Relaxed structures from a DFT study of these cases:
- a Ga vacancy with added 3 H near the interface of Al2O3 on GaN(0001)
- a Ga vacancy near the interface of Al2O3 on GaN(0001)

They can include metastable forms and reference structures, such as a clean host or a free molecule. Learned potentials proposed many of the starting structures, and made any amorphous part.

A periodic cell (Al52Ga74H7N75O79), relaxed in r2SCAN:
287
Lattice="11.4785 0 0 -0.4415 11.47 0 -0.3313 -0.3754 23.6772" pbc="T T T"
N 7.842 5.505 0.025
N 0.785 10.092 0.034
N 8.725 2.46 0.091
N 2.521 4.008 0.079
N 10.936 4.795 0.069
N 6.949 8.558 0.139
N 6.531 0.177 0.218
N 0.324 1.687 0.184
N 4.738 6.269 0.152
N 1.672 7.069 0.246
N 3.894 9.372 0.184
N 10.031 7.84 0.295
N 9.146 10.891 0.293
Ga 7.343 3.743 0.649
Ga 5.152 1.491 0.655
Ga 2.149 2.197 0.683
Ga 10.462 3.024 0.729
Ga 4.305 4.476 0.739
Ga 2.533 10.631 0.741
Ga 8.289 0.743 0.839
Ga 1.2 5.242 0.763
Ga 9.563 5.998 0.767
Ga 6.542 6.755 0.758
Ga 3.474 7.576 0.798
Ga 0.331 8.363 0.824
Ga 5.66 9.836 0.814
Ga 10.96 11.339 0.799
Ga 8.665 9.087 0.875
N 5.18 1.453 2.647
N 2.104 2.211 2.652
N 10.49 2.983 2.692
N 7.384 3.736 2.655
N 4.3 4.505 2.704
N 1.212 5.261 2.711
N 9.595 6.011 2.722
N 6.516 6.802 2.723
N 3.43 7.574 2.737
N 2.524 10.629 2.72
N 8.277 0.704 2.769
N 0.342 8.332 2.776
N 8.705 9.104 2.796
N 5.639 9.87 2.752
N 10.958 11.373 2.758
Ga 3.428 0.956 3.324
Ga 0.346 1.722 3.332
Ga 5.632 3.227 3.315
Ga 2.541 3.984 3.333
Ga 7.822 5.504 3.333
Ga 1.674 7.032 3.349
Ga 10.027 7.798 3.338
Ga 6.496 0.199 3.36
Ga 8.718 2.5 3.351
Ga 10.929 4.758 3.362
Ga 4.751 6.287 3.35
Ga 6.941 8.582 3.398
Ga 3.864 9.366 3.362
Ga 0.792 10.097 3.407
Ga 9.166 10.895 3.381
N 6.506 0.199 5.317
N 3.448 1.007 5.27
N 0.339 1.766 5.289
N 8.731 2.49 5.314
N 5.64 3.254 5.277
N 2.549 3.987 5.295
N 10.93 4.782 5.324
N 7.808 5.52 5.287
N 4.741 6.317 5.309
N 1.69 6.995 5.29
N 9.981 7.782 5.276
N 6.961 8.609 5.344
N 3.868 9.372 5.309
N 9.175 10.904 5.329
N 0.831 10.293 5.388
Ga 7.389 3.749 5.944
Ga 4.312 4.521 5.915
Ga 6.514 6.815 5.938
Ga 11.338 0.036 5.965
Ga 8.273 0.703 5.953
Ga 5.194 1.492 5.95
Ga 2.107 2.221 5.966
Ga 10.491 3.004 5.971
Ga 1.238 5.212 5.988
Ga 9.542 5.996 5.96
Ga 3.419 7.598 5.957
Ga 0.213 7.894 6.036
Ga 8.741 9.117 5.969
Ga 5.633 9.884 5.966
Ga 2.666 10.736 6.019
H 0.751 9.711 6.237
N 0.289 8.214 7.831
N 11.337 0.003 7.904
N 8.286 0.692 7.907
N 5.186 1.51 7.897
N 2.094 2.232 7.925
N 10.512 2.981 7.931
N 7.408 3.763 7.895
N 4.31 4.54 7.864
N 9.572 6.032 7.901
N 6.531 6.833 7.883
N 3.42 7.613 7.922
N 8.763 9.115 7.91
N 5.643 9.893 7.933
N 2.64 10.714 7.892
N 1.224 5.267 7.951
H 0.119 10.79 8.226
Ga 6.496 0.239 8.53
Ga 8.733 2.477 8.527
Ga 5.635 3.272 8.502
Ga 2.569 4.004 8.538
Ga 7.831 5.548 8.55
Ga 4.76 6.328 8.471
Ga 6.989 8.627 8.496
Ga 3.821 9.425 8.47
Ga 3.411 0.948 8.567
Ga 0.357 1.721 8.637
Ga 10.895 4.788 8.56
Ga 1.631 7.129 8.555
Ga 10.084 7.824 8.574
Ga 9.175 10.893 8.582
N 5.627 3.278 10.444
N 4.782 6.333 10.395
N 7.01 8.677 10.431
N 6.471 0.301 10.498
N 3.373 0.994 10.546
N 8.731 2.486 10.466
N 2.593 4.014 10.508
N 10.853 4.779 10.539
N 7.797 5.56 10.508
N 1.653 7.047 10.535
N 10.058 7.769 10.524
N 9.179 10.928 10.521
N 0.326 1.681 10.629
N 3.818 9.391 10.627
N 0.712 10.05 10.653
Ga 7.396 3.754 11.035
Ga 1.192 5.246 10.989
Ga 5.775 9.98 11.048
Ga 5.114 1.554 11.133
Ga 10.461 2.973 11.131
Ga 4.372 4.58 11.069
Ga 6.506 6.889 11.07
Ga 3.426 7.496 11.06
Ga 8.803 9.132 11.078
Ga 2.347 10.717 11.132
Ga 8.282 0.721 11.173
Ga 2.076 2.273 11.198
Ga 0.328 8.317 11.222
Ga 9.518 6.059 11.271
Ga -0.535 11.287 11.302
H 3.958 9.458 11.657
H 8.235 0.647 12.704
O 1.142 5.057 12.824
O 6.578 7.433 12.819
O 5.273 9.969 12.843
O 7.348 3.409 12.866
O 4.795 4.837 12.91
O 3.848 7.507 12.865
O 9.06 9.019 12.913
O 4.743 2.085 12.954
O 1.879 2.494 13.116
O 10.411 3.035 13.055
O 8.975 6.166 13.107
O 2.554 10.915 13.057
O 0.21 7.927 13.158
O -0.329 10.842 13.169
Al 8.143 7.717 13.66
Al 5.706 3.442 13.752
Al 0.518 3.629 13.796
Al 5.297 8.357 13.815
Al 8.765 2.92 13.891
Al 3.983 6.086 13.928
Al 0.823 6.442 13.893
Al 4.123 10.843 13.974
Al 3.329 2.221 14.106
Al 10.565 9.26 14.051
Al 1.119 11.219 14.3
O 8.696 1.333 14.725
O -0.374 5.429 14.718
O 2.396 6.226 14.771
O 5.567 0.467 14.938
Al 9.322 5.774 14.903
O 6.952 8.636 14.861
O 4.151 3.591 14.967
O 5.086 6.863 15.031
O 4.216 9.381 14.974
O 3.135 0.756 15.136
O 9.573 7.664 15.092
O 0.47 0.874 15.215
O 6.703 2.977 15.208
O 9.024 4.026 15.191
O 0.747 9.708 15.234
O 9.468 10.253 15.243
Al 10.19 0.508 15.356
O 0.863 3.436 15.531
Al 7.061 1.15 15.56
O 7.505 5.919 15.635
Al 7.992 9.616 15.96
Al 6.503 7.309 16.125
Al 7.494 4.212 16.31
Al -0.127 4.818 16.449
Al 4.523 0.836 16.482
Al 2.343 6.423 16.541
O 7.261 11.079 16.542
Al 0.549 2.011 16.682
Al 4.343 3.936 16.709
Al 4.019 9.108 16.669
O 10.297 1.364 16.882
O 9.734 5.768 16.939
O 2.51 8.172 16.855
Al 0.981 9.185 16.887
O 0.729 6.218 17.004
Al 9.636 7.548 17.017
O 7.973 8.238 17.093
O 6.156 1.422 17.162
O 3.815 2.344 17.263
O 5.923 4.499 17.35
O 5.302 8.028 17.337
O 3.263 5.192 17.409
O 10.796 8.852 17.41
O 3.957 10.737 17.421
O -0.218 3.489 17.674
O 8.48 3.776 17.796
Al 7.157 0.366 18.061
O 1.501 1.416 18.13
Al 9.604 2.457 18.068
O 1.562 9.887 18.474
Al 9.074 5.327 18.676
O 8.483 1.182 18.778
Al 3.251 2.314 18.935
O 9.716 7.199 18.982
Al 5.059 7.667 19.058
Al 10.263 9.278 19.086
Al 1.507 -0.007 19.216
Al 5.882 4.631 19.174
O 5.892 10.791 19.222
O 2.096 3.677 19.335
O 8.67 10.093 19.337
Al 4.075 10.654 19.336
O -0.646 10.997 19.287
Al 2.917 5.304 19.363
O 4.638 6.006 19.426
O 3.734 8.813 19.395
Al 0.269 3.44 19.456
O 1.679 6.643 19.478
O 3.384 0.605 19.591
O 10.549 2.138 19.604
O 10.638 4.923 19.62
Al 1.932 8.447 19.64
Al 9.84 0.466 19.689
O 4.777 3.276 19.651
O 7.521 5.215 19.685
Al -0.19 6.655 19.81
O 6.482 8.093 19.931
Al 7.096 9.687 19.855
O 0.108 8.509 20.064
O 1.561 -0.268 21.135
O 6.703 2.068 21.331
O 0.538 3.6 21.342
O 3.036 5.122 21.297
O 3.969 10.621 21.311
O 9.285 0.602 21.419
Al 5.219 2.939 21.527
O 5.794 4.766 21.521
O 2.03 8.665 21.462
O 3.395 2.281 21.552
O 8.923 3.853 21.578
Al 7.586 5.133 21.621
O 10.815 6.368 21.581
O 7.226 9.754 21.628
Al 3.157 0.457 21.663
O 8.019 6.923 21.717
O 4.814 7.645 21.735
O 10.018 9.269 21.744
Al 10.584 4.544 21.826
Al 0.459 9.595 21.751
Al 8.325 2.125 21.873
Al 2.232 3.636 21.873
Al 6.62 8.065 21.875
Al 4.467 5.894 21.961
Al 3.653 9.009 22.006
Al 9.625 7.535 22.142
Al 8.745 10.467 22.152
H -0.027 1.28 22.839
H 6.238 -0.225 22.874
H 1.324 6.729 22.902
N 3.083 0.509 23.645
N 5.247 2.871 23.639

A periodic cell (Al52Ga74H7N75O79), relaxed in r2SCAN:
287
Lattice="11.4785 0 0 -0.4415 11.47 0 -0.3313 -0.3754 23.6772" pbc="T T T"
N 7.845 5.51 0.037
N 0.78 10.098 0.027
N 8.724 2.465 0.101
N 2.519 4.014 0.09
N 10.936 4.803 0.087
N 6.946 8.562 0.145
N 6.524 0.182 0.227
N 0.323 1.699 0.181
N 4.737 6.274 0.162
N 1.672 7.074 0.246
N 3.893 9.375 0.185
N 10.028 7.846 0.295
N 9.137 10.893 0.291
Ga 5.146 1.495 0.669
Ga 2.147 2.201 0.695
Ga 10.46 3.03 0.74
Ga 7.342 3.749 0.664
Ga 2.531 10.637 0.736
Ga 8.283 0.746 0.843
Ga 4.303 4.48 0.751
Ga 1.202 5.252 0.779
Ga 9.564 6.01 0.785
Ga 6.542 6.759 0.767
Ga 3.47 7.581 0.809
Ga 0.329 8.368 0.824
Ga 5.656 9.839 0.822
Ga 10.952 11.349 0.786
Ga 8.664 9.089 0.883
N 5.169 1.456 2.661
N 2.102 2.216 2.664
N 10.485 2.992 2.701
N 7.38 3.743 2.671
N 4.296 4.506 2.715
N 1.213 5.274 2.728
N 9.598 6.027 2.741
N 6.516 6.804 2.73
N 3.427 7.578 2.747
N 2.526 10.637 2.7
N 10.939 11.392 2.732
N 8.268 0.71 2.772
N 0.342 8.345 2.762
N 8.703 9.105 2.804
N 5.633 9.872 2.76
Ga 3.417 0.948 3.343
Ga 0.34 1.723 3.333
Ga 5.626 3.228 3.329
Ga 2.536 3.991 3.348
Ga 7.826 5.513 3.349
Ga 6.489 0.202 3.366
Ga 8.713 2.502 3.357
Ga 10.929 4.766 3.371
Ga 4.75 6.289 3.353
Ga 1.665 7.052 3.371
Ga 10.04 7.815 3.367
Ga 6.937 8.585 3.402
Ga 3.851 9.374 3.37
Ga 0.786 10.13 3.39
Ga 9.158 10.901 3.377
N 6.497 0.199 5.319
N 3.404 0.95 5.299
N 0.334 1.728 5.292
N 8.726 2.487 5.321
N 5.628 3.237 5.295
N 2.53 3.999 5.313
N 10.931 4.77 5.331
N 7.835 5.532 5.307
N 4.747 6.307 5.31
N 1.658 7.049 5.32
N 10.041 7.822 5.32
N 6.95 8.609 5.347
N 3.845 9.374 5.318
N 0.762 10.123 5.338
N 9.159 10.902 5.327
Ga 11.367 -0.051 5.917
Ga 7.39 3.753 5.943
Ga 4.305 4.517 5.919
Ga 6.519 6.814 5.94
Ga 3.421 7.589 5.943
Ga 0.331 8.326 5.917
Ga 8.266 0.699 5.953
Ga 5.16 1.461 5.956
Ga 2.094 2.216 5.963
Ga 10.494 2.988 5.963
Ga 1.217 5.273 5.973
Ga 9.597 6.042 5.95
Ga 8.732 9.112 5.957
Ga 5.607 9.887 5.963
Ga 2.521 10.645 6.028
N 11.327 0.03 7.877
N 8.28 0.687 7.916
N 5.158 1.478 7.91
N 2.09 2.224 7.934
N 10.5 2.994 7.932
N 7.405 3.762 7.898
N 4.311 4.537 7.87
N 9.604 6.054 7.906
N 6.541 6.838 7.887
N 3.423 7.595 7.897
N 0.334 8.229 7.879
N 8.765 9.117 7.915
N 5.62 9.897 7.914
N 2.501 10.647 7.931
N 1.215 5.266 7.953
H 0.693 9.155 8.122
H 0.205 10.918 8.137
Ga 6.488 0.219 8.549
Ga 8.724 2.474 8.527
Ga 5.625 3.255 8.498
Ga 2.576 3.992 8.534
Ga 7.839 5.552 8.54
Ga 4.768 6.331 8.477
Ga 6.967 8.642 8.503
Ga 3.803 9.417 8.529
Ga 3.383 0.899 8.57
Ga 0.344 1.75 8.62
Ga 10.896 4.784 8.571
Ga 1.704 7.04 8.569
Ga 10.044 7.815 8.585
Ga 9.174 10.897 8.574
H 0.946 10.015 9.735
N 5.631 3.283 10.44
N 4.784 6.352 10.403
N 7 8.692 10.438
N 6.474 0.272 10.52
N 8.736 2.474 10.468
N 2.604 3.999 10.506
N 7.815 5.558 10.502
N 10.073 7.78 10.534
N 3.855 9.399 10.49
N 9.225 10.915 10.519
N 3.386 0.962 10.566
N 0.339 1.67 10.626
N 10.874 4.777 10.55
N 1.698 7.051 10.554
N 0.821 10.037 10.748
Ga 7.402 3.75 11.03
Ga 1.224 5.237 11.002
Ga 5.134 1.557 11.131
Ga 10.463 2.967 11.134
Ga 4.38 4.598 11.064
Ga 6.519 6.894 11.06
Ga 3.493 7.611 11.089
Ga 8.777 9.137 11.089
Ga 5.637 9.929 11.059
Ga 8.277 0.696 11.17
Ga 2.1 2.253 11.2
Ga 2.593 10.648 11.25
Ga -0.088 -0.146 11.326
Ga 9.525 6.045 11.278
Ga 0.332 8.222 11.28
H 8.315 0.634 12.703
O 1.155 5.041 12.834
O 6.608 7.406 12.82
O 7.347 3.405 12.864
O 4.799 4.838 12.907
O 3.873 7.515 12.893
O 9.092 9.008 12.914
O 5.357 9.957 12.886
O 4.737 2.094 12.955
O 1.878 2.475 13.112
O 10.412 3.022 13.056
O 9.006 6.162 13.114
O -0.241 10.788 13.118
O 2.607 10.899 13.122
O 0.248 7.916 13.167
Al 5.701 3.447 13.749
Al 8.164 7.709 13.662
Al 0.521 3.608 13.8
Al 5.329 8.336 13.814
Al 8.76 2.917 13.889
Al 4 6.081 13.935
Al 0.844 6.417 13.914
Al 4.202 10.781 13.973
Al 3.328 2.225 14.118
Al 10.579 9.255 14.076
Al 1.58 -0.228 14.337
O 8.665 1.336 14.733
O -0.365 5.414 14.723
O 2.412 6.222 14.78
Al 9.336 5.767 14.918
O 6.976 8.617 14.862
O 5.517 0.487 14.95
O 4.146 3.603 14.972
O 5.111 6.838 15.04
O 4.259 9.355 15.002
O 9.608 7.669 15.094
O 3.056 0.81 15.191
O 0.415 0.878 15.177
O 6.69 2.985 15.211
O 9.025 4.019 15.191
O 0.737 9.719 15.245
O 9.462 10.262 15.226
Al 10.147 0.518 15.378
O 0.872 3.427 15.533
Al 7.028 1.159 15.565
O 7.527 5.92 15.64
Al 7.993 9.615 15.959
Al 6.514 7.302 16.134
Al 7.495 4.213 16.312
Al 4.483 0.844 16.497
Al -0.114 4.813 16.457
Al 2.354 6.429 16.549
O 7.25 11.078 16.533
Al 0.547 2 16.675
Al 4.345 3.946 16.714
Al 4.03 9.106 16.693
O 10.29 1.363 16.896
O 9.746 5.767 16.937
O 2.512 8.179 16.857
Al 0.984 9.189 16.899
O 0.734 6.226 16.993
Al 9.649 7.548 17.025
O 7.986 8.239 17.093
O 6.14 1.417 17.166
O 3.816 2.362 17.285
O 5.312 8.02 17.348
O 5.927 4.508 17.355
O 3.266 5.199 17.421
O 10.797 8.861 17.418
O 3.944 10.74 17.427
O -0.214 3.484 17.675
O 8.482 3.781 17.797
Al 7.152 0.366 18.06
O 1.491 1.398 18.111
Al 9.603 2.462 18.078
O 1.561 9.888 18.484
Al 9.077 5.329 18.68
O 8.477 1.184 18.777
Al 3.277 2.329 18.963
O 9.718 7.199 18.981
Al 5.062 7.665 19.07
Al 10.258 9.281 19.097
Al 1.503 -0.002 19.218
Al 5.889 4.636 19.181
O 5.887 10.79 19.221
O 2.098 3.675 19.341
O 8.663 10.097 19.335
Al 4.07 10.657 19.344
O -0.65 10.998 19.298
Al 2.917 5.306 19.373
O 4.641 6.005 19.435
O 3.734 8.812 19.39
Al 0.269 3.443 19.462
O 1.678 6.644 19.479
O 3.383 0.614 19.595
O 10.546 2.141 19.61
O 10.643 4.927 19.612
Al 1.932 8.448 19.646
Al 9.834 0.469 19.693
O 4.788 3.281 19.665
O 7.527 5.216 19.692
Al -0.19 6.655 19.817
O 6.486 8.094 19.936
Al 7.091 9.69 19.86
O 0.107 8.508 20.068
O 1.561 -0.263 21.135
O 6.704 2.074 21.342
O 0.537 3.607 21.349
O 3.036 5.126 21.304
O 3.965 10.623 21.31
O 9.279 0.605 21.422
Al 5.224 2.946 21.547
O 5.796 4.773 21.534
O 2.03 8.669 21.463
O 3.395 2.289 21.553
O 8.927 3.857 21.587
Al 7.589 5.137 21.635
O 10.809 6.368 21.583
O 7.217 9.759 21.631
Al 3.155 0.463 21.668
O 8.016 6.926 21.722
O 4.812 7.648 21.735
O 10.009 9.272 21.737
Al 10.585 4.547 21.849
Al 0.457 9.6 21.752
Al 8.325 2.129 21.885
Al 2.23 3.642 21.885
Al 6.618 8.069 21.883
Al 4.466 5.898 21.973
Al 3.652 9.012 22.012
Al 9.621 7.539 22.146
Al 8.737 10.47 22.154
H -0.023 1.304 22.836
H 6.228 -0.219 22.882
H 1.329 6.728 22.903
N 3.081 0.518 23.644
N 5.246 2.875 23.65

A periodic cell (Al52Ga74H7N75O79, charge +1, net moment 1 μB), relaxed in r2SCAN:
287
Lattice="11.4785 0 0 -0.4415 11.47 0 -0.3313 -0.3754 23.6772" pbc="T T T"
N 7.847 5.511 0.037
N 0.783 10.1 0.03
N 8.726 2.468 0.099
N 2.521 4.016 0.089
N 10.938 4.805 0.086
N 6.95 8.562 0.143
N 6.528 0.184 0.221
N 0.324 1.7 0.181
N 4.739 6.274 0.158
N 1.673 7.075 0.245
N 3.895 9.376 0.185
N 10.031 7.846 0.296
N 9.14 10.895 0.292
Ga 5.151 1.498 0.655
Ga 2.148 2.205 0.685
Ga 10.462 3.033 0.734
Ga 7.345 3.751 0.655
Ga 4.306 4.481 0.744
Ga 2.534 10.638 0.727
Ga 8.287 0.749 0.835
Ga 1.202 5.253 0.773
Ga 9.566 6.011 0.78
Ga 6.544 6.759 0.76
Ga 3.473 7.58 0.798
Ga 0.331 8.369 0.818
Ga 5.662 9.841 0.808
Ga 10.954 11.35 0.78
Ga 8.668 9.09 0.877
N 5.177 1.462 2.654
N 2.102 2.221 2.662
N 10.49 2.995 2.701
N 7.386 3.747 2.669
N 4.298 4.508 2.713
N 1.215 5.28 2.729
N 9.602 6.031 2.742
N 6.519 6.805 2.728
N 3.43 7.577 2.742
N 2.532 10.641 2.705
N 10.942 11.395 2.734
N 8.273 0.714 2.768
N 0.345 8.349 2.764
N 8.709 9.106 2.802
N 5.643 9.874 2.751
Ga 6.495 0.205 3.349
Ga 3.425 0.962 3.314
Ga 0.341 1.726 3.326
Ga 8.718 2.506 3.349
Ga 5.633 3.234 3.317
Ga 2.537 3.997 3.339
Ga 7.831 5.516 3.342
Ga 4.754 6.289 3.343
Ga 3.866 9.369 3.34
Ga 10.931 4.768 3.366
Ga 1.667 7.057 3.364
Ga 10.044 7.818 3.36
Ga 6.944 8.584 3.39
Ga 0.785 10.132 3.373
Ga 9.159 10.902 3.367
N 6.502 0.204 5.31
N 3.417 0.969 5.284
N 0.336 1.727 5.295
N 8.731 2.491 5.319
N 5.634 3.246 5.29
N 2.529 4.005 5.313
N 10.934 4.774 5.332
N 7.841 5.538 5.305
N 4.75 6.309 5.307
N 1.661 7.061 5.323
N 10.049 7.83 5.321
N 6.958 8.607 5.341
N 3.867 9.37 5.301
N 0.777 10.137 5.349
N 9.161 10.902 5.324
Ga 11.361 -0.045 5.913
Ga 8.27 0.706 5.942
Ga 5.178 1.474 5.935
Ga 7.397 3.76 5.935
Ga 4.306 4.519 5.911
Ga 9.601 6.047 5.945
Ga 6.522 6.814 5.933
Ga 3.426 7.586 5.931
Ga 0.336 8.343 5.921
Ga 5.631 9.89 5.94
Ga 2.561 10.657 5.894
Ga 2.092 2.225 5.95
Ga 10.496 2.992 5.961
Ga 1.216 5.282 5.968
Ga 8.735 9.113 5.952
N 11.293 0.01 7.881
N 8.262 0.698 7.907
N 5.158 1.477 7.897
N 2.08 2.22 7.929
N 10.507 2.981 7.934
N 7.403 3.762 7.894
N 4.304 4.531 7.866
N 9.595 6.042 7.905
N 6.533 6.837 7.884
N 3.424 7.596 7.892
N 0.292 8.14 7.864
N 8.757 9.117 7.915
N 5.635 9.906 7.898
N 2.643 10.679 7.859
N 1.209 5.28 7.954
H 1.728 10.346 8.144
H 0.007 10.751 8.191
Ga 8.723 2.477 8.529
Ga 5.628 3.261 8.496
Ga 2.57 4 8.537
Ga 7.827 5.548 8.545
Ga 4.769 6.317 8.479
Ga 6.97 8.634 8.505
Ga 3.9 9.356 8.541
Ga 6.49 0.227 8.554
Ga 3.417 0.99 8.591
Ga 0.338 1.728 8.634
Ga 10.892 4.777 8.576
Ga 1.709 7.057 8.598
Ga 10.012 7.805 8.605
Ga 9.124 10.903 8.579
H 0.808 9.892 9.728
N 5.621 3.275 10.435
N 4.774 6.347 10.402
N 6.984 8.69 10.437
N 6.461 0.27 10.517
N 8.728 2.469 10.467
N 2.596 3.99 10.503
N 7.803 5.553 10.503
N 10.055 7.772 10.545
N 3.846 9.393 10.476
N 9.206 10.91 10.52
N 3.375 0.954 10.554
N 0.331 1.656 10.629
N 10.867 4.77 10.552
N 1.691 7.048 10.566
N 0.793 10.011 10.739
Ga 7.393 3.744 11.033
Ga 1.216 5.229 11.011
Ga 5.129 1.552 11.143
Ga 10.454 2.961 11.142
Ga 4.373 4.591 11.071
Ga 6.508 6.889 11.07
Ga 3.487 7.603 11.102
Ga 8.761 9.132 11.104
Ga 5.633 9.93 11.076
Ga 8.264 0.696 11.18
Ga 2.086 2.25 11.213
Ga 2.572 10.633 11.235
Ga -0.112 -0.155 11.337
Ga 9.512 6.034 11.291
Ga 0.311 8.198 11.31
H 8.291 0.622 12.709
O 1.158 5.036 12.836
O 6.6 7.416 12.821
O 4.722 2.088 12.949
O 7.336 3.391 12.859
O 4.798 4.835 12.907
O 3.871 7.518 12.895
O 9.086 9.001 12.921
O 5.332 9.967 12.889
O 1.868 2.47 13.112
O 10.402 3.017 13.055
O 8.996 6.154 13.117
O -0.249 10.774 13.114
O 2.586 10.882 13.094
O 0.241 7.899 13.18
Al 8.157 7.702 13.675
Al 5.694 3.438 13.756
Al 0.504 3.614 13.81
Al 5.323 8.348 13.827
Al 8.747 2.912 13.896
Al 4.004 6.082 13.937
Al 0.847 6.405 13.929
Al 4.173 10.795 13.984
Al 3.315 2.22 14.123
Al 10.57 9.239 14.097
Al 1.128 11.227 14.334
O 8.667 1.327 14.728
O -0.367 5.386 14.713
O 2.419 6.214 14.78
O 5.525 0.488 14.948
Al 9.335 5.76 14.926
O 6.972 8.62 14.866
O 4.147 3.591 14.968
O 5.111 6.844 15.041
O 4.247 9.363 15.005
O 9.614 7.663 15.092
O 3.073 0.772 15.161
O 0.419 0.868 15.18
O 6.696 2.98 15.206
O 9.021 4.013 15.193
O 0.729 9.703 15.239
O 9.458 10.258 15.231
Al 10.148 0.513 15.383
O 0.882 3.417 15.535
Al 7.034 1.152 15.57
O 7.526 5.92 15.635
Al 7.989 9.615 15.969
Al 6.515 7.301 16.14
Al 7.493 4.21 16.313
Al 4.496 0.838 16.499
Al -0.111 4.81 16.46
O 7.252 11.08 16.541
Al 2.36 6.429 16.55
Al 0.547 1.997 16.68
Al 4.342 3.94 16.714
Al 4.03 9.107 16.698
O 10.291 1.366 16.896
O 9.748 5.762 16.93
O 2.515 8.178 16.857
Al 0.982 9.18 16.898
O 0.73 6.238 16.965
Al 9.651 7.543 17.031
O 7.987 8.232 17.092
O 6.144 1.42 17.168
O 3.81 2.352 17.272
O 5.924 4.506 17.348
O 5.313 8.021 17.349
O 3.261 5.192 17.419
O 10.794 8.861 17.416
O 3.949 10.741 17.431
O -0.21 3.485 17.676
O 8.481 3.782 17.797
Al 7.152 0.37 18.068
O 1.498 1.397 18.112
Al 9.602 2.463 18.08
O 1.56 9.885 18.48
Al 9.076 5.327 18.681
O 8.479 1.186 18.782
Al 3.266 2.323 18.951
O 9.719 7.19 18.976
Al 5.063 7.665 19.072
Al 10.262 9.287 19.094
Al 1.506 -0.006 19.218
Al 5.886 4.634 19.177
O 5.889 10.792 19.225
O 2.097 3.672 19.344
O 8.666 10.097 19.336
Al 4.073 10.657 19.348
O -0.648 11.001 19.296
Al 2.917 5.303 19.373
O 4.64 6.004 19.433
O 3.735 8.812 19.393
Al 0.27 3.442 19.465
O 1.675 6.641 19.469
O 3.383 0.613 19.597
O 10.548 2.141 19.61
O 10.642 4.924 19.616
Al 1.932 8.445 19.644
Al 9.837 0.47 19.695
O 4.784 3.279 19.655
O 7.524 5.215 19.689
Al -0.191 6.654 19.818
O 6.488 8.094 19.936
Al 7.093 9.69 19.86
O 0.105 8.507 20.067
O 1.562 -0.265 21.136
O 6.704 2.072 21.341
O 3.034 5.128 21.302
O 3.966 10.623 21.313
O 9.283 0.606 21.424
O 0.537 3.605 21.352
Al 5.223 2.944 21.535
O 5.796 4.77 21.531
O 2.029 8.664 21.463
O 3.398 2.29 21.557
O 8.927 3.858 21.586
Al 7.589 5.136 21.626
O 10.812 6.368 21.585
O 7.22 9.758 21.632
Al 3.156 0.464 21.662
O 8.019 6.924 21.721
O 4.814 7.648 21.736
O 10.014 9.272 21.742
Al 0.458 9.599 21.749
Al 10.585 4.547 21.843
Al 8.326 2.129 21.879
Al 2.232 3.642 21.88
Al 6.621 8.067 21.877
Al 4.468 5.897 21.966
Al 3.653 9.01 22.006
Al 9.623 7.538 22.144
Al 8.741 10.47 22.151
H -0.024 1.305 22.836
H 6.234 -0.215 22.876
H 1.327 6.728 22.902
N 3.083 0.52 23.646
N 5.249 2.878 23.649
